1. amorphous In-Ga-Zn oxide (In:Ga:Zn = 1:1:2), Zn atom (bonded to 4 O; 2.30 Å from the defect) at interstitial H (charge +1; as a hydroxyl; nearest metals Zn at 2.3 Å, Zn at 2.5 Å, Ga at 2.5 Å, In at 2.9 Å and Ga at 3.0 Å): r2SCAN (remark: not checked against measurements; a learned potential made the glass; without the cell's charged background, about 0.2 eV higher per unit of positive charge; with the core hole its sign may differ) initial-state Zn 1s binding-energy shift (relative to its element's mean in the defect-free film) -0.21 eV, initial-state Zn 1s binding-energy shift (relative to the same atom without the defect) 0.24 eV
2. amorphous In-Ga-Zn oxide (In:Ga:Zn = 1:2:1), Zn atom (bonded to 4 O; 3.80 Å from the defect) at an O vacancy (charge 0; the missing O was bonded to 2 Ga and 1 Zn; nearest metals Ga at 1.5 Å, Ga at 1.6 Å, Zn at 2.1 Å, Zn at 3.4 Å and Ga at 3.5 Å): r2SCAN (remark: not checked against measurements; a learned potential made the glass; with the core hole its sign may differ) initial-state Zn 1s binding-energy shift (relative to its element's mean in the defect-free film) -0.07 eV, initial-state Zn 1s binding-energy shift (relative to the same atom without the defect) 0.00 eV
3. amorphous oxide with a metal composition of In:Ga:Zn = 2:1:3, Zn atom (bonded to 4 O; 2.39 Å from the defect) at an O vacancy (charge 0; the missing O was bonded to 1 In, 1 Ga and 2 Zn; nearest metals Zn at 1.7 Å, In at 1.7 Å, Ga at 2.0 Å, Zn at 2.4 Å and Zn at 3.5 Å): r2SCAN (remark: not checked against measurements; a learned potential made the glass; it may ionize in a larger cell; includes a lasting rearrangement of the glass; with the core hole its sign may differ) initial-state Zn 1s binding-energy shift (relative to its element's mean in the defect-free film) -0.02 eV, initial-state Zn 1s binding-energy shift (relative to the same atom without the defect) 0.01 eV
4. amorphous oxide with a metal composition of In:Ga:Zn = 2:1:1, Zn atom (bonded to 4 O; 3.88 Å from the defect) at interstitial H (charge -1; as H on metal; nearest metals Zn at 1.6 Å, Ga at 1.8 Å, In at 3.0 Å, In at 3.2 Å and Zn at 3.3 Å): r2SCAN (remark: not checked against measurements; a learned potential made the glass; usually not the lowest form at this charge; without the cell's charged background, about 0.2 eV higher per unit of positive charge; with the core hole its sign may differ) initial-state Zn 1s binding-energy shift (relative to its element's mean in the defect-free film) -0.54 eV, initial-state Zn 1s binding-energy shift (relative to the same atom without the defect) 0.07 eV
5. low-density amorphous structure of InGaZnO4 at 4.75 grams per cubic centimetre, Zn atom (bonded to 4 O; 3.08 Å from the defect) at an O vacancy holding two H (charge +2; as one H on metal and a hydroxyl; the missing O was bonded to 2 In, 1 Ga and 1 Zn; nearest metals Ga at 1.9 Å, In at 2.2 Å, In at 2.6 Å, Zn at 2.6 Å and Zn at 3.5 Å): r2SCAN (remark: not checked against measurements; a learned potential made the glass; without the cell's charged background, about 0.2 eV higher per unit of positive charge; with the core hole its sign may differ) initial-state Zn 1s binding-energy shift (relative to its element's mean in the defect-free film) 0.11 eV, initial-state Zn 1s binding-energy shift (relative to the same atom without the defect) 0.31 eV
6. In-Zn-O in the amorphous phase (In:Zn at. ratio 1:3), Zn atom (bonded to 4 O; 2.87 Å from the defect) at interstitial H (charge -1; as H on metal; nearest metals Zn at 1.7 Å, Zn at 1.8 Å, In at 2.7 Å, Zn at 2.7 Å and Zn at 2.9 Å): r2SCAN (remark: not checked against measurements; a learned potential made the glass; usually not the lowest form at this charge; without the cell's charged background, about 0.2 eV higher per unit of positive charge; with the core hole its sign may differ) initial-state Zn 1s binding-energy shift (relative to its element's mean in the defect-free film) -0.07 eV, initial-state Zn 1s binding-energy shift (relative to the same atom without the defect) -0.21 eV
7. amorphous oxide with a metal composition of In:Ga:Zn = 1:3:6, Zn atom (bonded to 3 O; to 5 O without the defect; 2.23 Å from the defect) at an O vacancy (charge +2; the missing O was bonded to 1 Ga and 3 Zn; nearest metals Zn at 2.2 Å, Ga at 2.5 Å, Zn at 2.6 Å, Zn at 2.7 Å and Zn at 3.4 Å): r2SCAN (remark: not checked against measurements; a learned potential made the glass; without the cell's charged background, about 0.2 eV higher per unit of positive charge; with the core hole its sign may differ) initial-state Zn 1s binding-energy shift (relative to its element's mean in the defect-free film) 1.20 eV, initial-state Zn 1s binding-energy shift (relative to the same atom without the defect) 0.81 eV
8. amorphous oxide with a metal composition of In:Ga:Zn = 4:1:1, Zn atom (bonded to 4 O; 2.44 Å from the defect) at an O vacancy (charge +2; the missing O was bonded to 1 In, 1 Ga and 2 Zn; nearest metals In at 2.3 Å, Zn at 2.4 Å, Zn at 2.5 Å, Ga at 3.1 Å and Zn at 3.2 Å): r2SCAN (remark: not checked against measurements; a learned potential made the glass; includes a lasting rearrangement of the glass; without the cell's charged background, about 0.2 eV higher per unit of positive charge; with the core hole its sign may differ) initial-state Zn 1s binding-energy shift (relative to its element's mean in the defect-free film) 0.46 eV, initial-state Zn 1s binding-energy shift (relative to the same atom without the defect) 0.04 eV
9. Ga-Zn-O in the amorphous phase (Ga:Zn at. ratio 2:1), Zn atom (neighbours O at 1.92, 1.95, 2.07 and 2.09 Å; nearest metal Ga at 2.83 Å), defect-free, quenched sample 1: r2SCAN (remark: not checked against measurements; a learned potential made the glass) initial-state Zn 1s binding-energy shift (relative to its element's mean in the defect-free film) 0.14 eV
10. amorphous oxide with a metal composition of In:Ga:Zn = 1:3:2, Zn atom (bonded to 5 O; to 4 O without the defect; 2.70 Å from the defect) at interstitial H (charge +1; as a hydroxyl; nearest metals Ga at 2.3 Å, Zn at 2.4 Å, Zn at 2.7 Å, Zn at 2.7 Å and Ga at 3.2 Å): r2SCAN (remark: not checked against measurements; a learned potential made the glass; without the cell's charged background, about 0.2 eV higher per unit of positive charge; with the core hole its sign may differ) initial-state Zn 1s binding-energy shift (relative to its element's mean in the defect-free film) 0.07 eV, initial-state Zn 1s binding-energy shift (relative to the same atom without the defect) 0.46 eV
11. amorphous In-Zn oxide (In:Zn = 1:5), Zn atom (bonded to 3 O; 2.37 Å from the defect) at interstitial H (charge +1; as a hydroxyl; nearest metals Zn at 2.4 Å, Zn at 2.4 Å, Zn at 2.4 Å, Zn at 2.5 Å and Zn at 2.5 Å): r2SCAN (remark: not checked against measurements; a learned potential made the glass; without the cell's charged background, about 0.2 eV higher per unit of positive charge; with the core hole its sign may differ) initial-state Zn 1s binding-energy shift (relative to its element's mean in the defect-free film) 0.95 eV, initial-state Zn 1s binding-energy shift (relative to the same atom without the defect) -0.08 eV
12. amorphous oxide with a metal composition of In:Ga:Zn = 3:1:1, Zn atom (bonded to 5 O; 3.83 Å from the defect) at interstitial H (charge -1; as a hydroxyl; nearest metals In at 2.5 Å, Zn at 2.7 Å, In at 2.7 Å, In at 2.8 Å and In at 3.1 Å): r2SCAN (remark: not checked against measurements; a learned potential made the glass; it may ionize in a larger cell; metals trap two of the electrons, and in HSE06 such forms are almost never as stable as charge +1; includes a lasting rearrangement of the glass; without the cell's charged background, about 0.2 eV higher per unit of positive charge; with the core hole its sign may differ) initial-state Zn 1s binding-energy shift (relative to its element's mean in the defect-free film) 0.17 eV, initial-state Zn 1s binding-energy shift (relative to the same atom without the defect) 0.03 eV
13. amorphous oxide with a metal composition of In:Ga:Zn = 3:1:2, Zn atom (bonded to 4 O; 2.18 Å from the defect) at interstitial H (charge +1; as a hydroxyl; nearest metals Zn at 2.2 Å, Ga at 2.5 Å, In at 2.6 Å, In at 2.9 Å and In at 2.9 Å): r2SCAN (remark: not checked against measurements; a learned potential made the glass; without the cell's charged background, about 0.2 eV higher per unit of positive charge; with the core hole its sign may differ) initial-state Zn 1s binding-energy shift (relative to its element's mean in the defect-free film) -0.10 eV, initial-state Zn 1s binding-energy shift (relative to the same atom without the defect) 0.27 eV
14. amorphous oxide with a metal composition of In:Ga:Zn = 5:1:6, Zn atom (bonded to 4 O; 3.97 Å from the defect) at an O vacancy holding one H (charge -1; as H on metal; the missing O was bonded to 2 In and 2 Zn; nearest metals Zn at 1.8 Å, In at 2.0 Å, Zn at 2.3 Å, In at 2.7 Å and In at 3.7 Å): r2SCAN (remark: not checked against measurements; a learned potential made the glass; it may ionize in a larger cell; metals trap two of the electrons, and in HSE06 such forms are almost never as stable as charge +1; without the cell's charged background, about 0.2 eV higher per unit of positive charge; with the core hole its sign may differ) initial-state Zn 1s binding-energy shift (relative to its element's mean in the defect-free film) -0.02 eV, initial-state Zn 1s binding-energy shift (relative to the same atom without the defect) -0.23 eV
15. amorphous Ga-Zn oxide (Ga:Zn = 1:1), Zn atom (bonded to 3 O; to 4 O without the defect; 2.77 Å from the defect) at an O vacancy (charge +2; the missing O was bonded to 2 Ga and 2 Zn; nearest metals Ga at 1.8 Å, Ga at 2.4 Å, Zn at 2.5 Å, Zn at 2.8 Å and Zn at 2.8 Å): r2SCAN (remark: not checked against measurements; a learned potential made the glass; includes a lasting rearrangement of the glass; without the cell's charged background, about 0.2 eV higher per unit of positive charge; with the core hole its sign may differ) initial-state Zn 1s binding-energy shift (relative to its element's mean in the defect-free film) 0.73 eV, initial-state Zn 1s binding-energy shift (relative to the same atom without the defect) 0.38 eV
16. amorphous oxide with a metal composition of In:Ga:Zn = 4:2:3, Zn atom (bonded to 3 O and 1 H; to 4 O without the defect; 1.75 Å from the defect) at interstitial H (charge -1; as H on metal; nearest metals Zn at 1.7 Å, Zn at 1.8 Å, In at 2.4 Å, In at 3.2 Å and Ga at 3.2 Å): r2SCAN (remark: not checked against measurements; a learned potential made the glass; usually not the lowest form at this charge; includes a lasting rearrangement of the glass; without the cell's charged background, about 0.2 eV higher per unit of positive charge; with the core hole its sign may differ) initial-state Zn 1s binding-energy shift (relative to its element's mean in the defect-free film) 0.76 eV, initial-state Zn 1s binding-energy shift (relative to the same atom without the defect) 0.46 eV
17. Ga-Zn-O in the amorphous phase (Ga:Zn at. ratio 1:5), Zn atom (bonded to 3 O and 1 H; to 4 O without the defect; 1.75 Å from the defect) at an O vacancy holding two H (charge 0; as two H on metals; the missing O was bonded to 4 Zn; nearest metals Zn at 1.7 Å, Zn at 1.8 Å, Zn at 2.8 Å, Zn at 2.9 Å and Zn at 3.7 Å): r2SCAN (remark: not checked against measurements; a learned potential made the glass; with the core hole its sign may differ) initial-state Zn 1s binding-energy shift (relative to its element's mean in the defect-free film) 0.69 eV, initial-state Zn 1s binding-energy shift (relative to the same atom without the defect) 0.67 eV
18. amorphous In-Ga-Zn oxide (In:Ga:Zn = 2:1:2), Zn atom (bonded to 4 O; to 5 O without the defect; 2.94 Å from the defect) at interstitial H (charge -1; as H on metal; nearest metals Ga at 1.6 Å, Ga at 2.1 Å, Zn at 2.9 Å, Ga at 3.2 Å and Ga at 3.2 Å): r2SCAN (remark: not checked against measurements; a learned potential made the glass; usually not the lowest form at this charge; without the cell's charged background, about 0.2 eV higher per unit of positive charge; with the core hole its sign may differ) initial-state Zn 1s binding-energy shift (relative to its element's mean in the defect-free film) -0.33 eV, initial-state Zn 1s binding-energy shift (relative to the same atom without the defect) -0.03 eV
19. amorphous In-Ga-Zn oxide (In:Ga:Zn = 1:1:4), Zn atom (bonded to 5 O; 2.42 Å from the defect) at interstitial H (charge -1; as a hydroxyl; nearest metals Zn at 2.2 Å, Zn at 2.4 Å, Zn at 2.4 Å, Ga at 2.6 Å and In at 2.9 Å): r2SCAN (remark: not checked against measurements; a learned potential made the glass; it may ionize in a larger cell; metals trap two of the electrons, and in HSE06 such forms are almost never as stable as charge +1; without the cell's charged background, about 0.2 eV higher per unit of positive charge; with the core hole its sign may differ) initial-state Zn 1s binding-energy shift (relative to its element's mean in the defect-free film) -0.12 eV, initial-state Zn 1s binding-energy shift (relative to the same atom without the defect) -0.39 eV
20. Ga-Zn-O in the amorphous phase (Ga:Zn at. ratio 1:2), Zn atom (bonded to 4 O; 2.70 Å from the defect) at an O vacancy holding two H (charge +2; as one H on metal and a hydroxyl; the missing O was bonded to 2 Ga and 1 Zn; nearest metals Ga at 1.8 Å, Ga at 1.9 Å, Zn at 2.3 Å, Zn at 2.7 Å and Zn at 3.6 Å): r2SCAN (remark: not checked against measurements; a learned potential made the glass; without the cell's charged background, about 0.2 eV higher per unit of positive charge; with the core hole its sign may differ) initial-state Zn 1s binding-energy shift (relative to its element's mean in the defect-free film) 0.57 eV, initial-state Zn 1s binding-energy shift (relative to the same atom without the defect) 0.51 eV
21. amorphous oxide with a metal composition of In:Ga:Zn = 5:1:3, Zn atom (bonded to 4 O; to 5 O without the defect; 2.56 Å from the defect) at an O vacancy (charge 0; the missing O was bonded to 2 In and 2 Zn; nearest metals In at 1.4 Å, Zn at 1.8 Å, Zn at 2.6 Å, In at 2.6 Å and Zn at 3.1 Å): r2SCAN (remark: not checked against measurements; a learned potential made the glass; with the core hole its sign may differ) initial-state Zn 1s binding-energy shift (relative to its element's mean in the defect-free film) 0.28 eV, initial-state Zn 1s binding-energy shift (relative to the same atom without the defect) 0.57 eV
22. In-Zn-O in the amorphous phase (In:Zn at. ratio 1:1), Zn atom (bonded to 4 O; 3.24 Å from the defect) at an O vacancy (charge +2; the missing O was bonded to 1 In and 3 Zn; nearest metals Zn at 1.9 Å, In at 2.1 Å, Zn at 2.2 Å, Zn at 3.1 Å and Zn at 3.2 Å): r2SCAN (remark: not checked against measurements; a learned potential made the glass; without the cell's charged background, about 0.2 eV higher per unit of positive charge; with the core hole its sign may differ) initial-state Zn 1s binding-energy shift (relative to its element's mean in the defect-free film) 0.21 eV, initial-state Zn 1s binding-energy shift (relative to the same atom without the defect) -0.03 eV
23. amorphous oxide with a metal composition of In:Ga:Zn = 2:2:1, Zn atom (bonded to 6 O; to 5 O without the defect; 3.92 Å from the defect) at interstitial H (charge +1; as a hydroxyl; nearest metals Ga at 2.2 Å, Ga at 2.5 Å, Ga at 2.7 Å, In at 2.8 Å and Ga at 3.3 Å): r2SCAN (remark: not checked against measurements; a learned potential made the glass; without the cell's charged background, about 0.2 eV higher per unit of positive charge; with the core hole its sign may differ) initial-state Zn 1s binding-energy shift (relative to its element's mean in the defect-free film) 0.22 eV, initial-state Zn 1s binding-energy shift (relative to the same atom without the defect) 0.07 eV
24. amorphous oxide with a metal composition of In:Ga:Zn = 1:4:1, Zn atom (bonded to 5 O; 3.83 Å from the defect) at an O vacancy holding two H (charge 0; as two H on metals; the missing O was bonded to 3 Ga; nearest metals Ga at 1.8 Å, Ga at 2.0 Å, Ga at 2.4 Å, Ga at 2.8 Å and Zn at 3.2 Å): r2SCAN (remark: not checked against measurements; a learned potential made the glass; with the core hole its sign may differ) initial-state Zn 1s binding-energy shift (relative to its element's mean in the defect-free film) -0.36 eV, initial-state Zn 1s binding-energy shift (relative to the same atom without the defect) 0.03 eV